{"formula": "monoclinic HfO2", "case": "Sr–H defect pair (Sr_{Hf}–H_{i}), charge 0, spin 1/2, about C1 symmetry, nucleus: Hf with 7 O at 1.97 to 2.32 Å, 2.1 Å from the atom with the most spin", "xc": "HSE06", "remark": "this charge is never the stable one; the isotropic part lacks core polarization", "isotropic hyperfine coupling constant of ¹⁷⁷Hf [MHz]": -23.3, "¹⁷⁷Hf anisotropic hyperfine parameter b (A∥ = a + 2b) [MHz]": -1.06}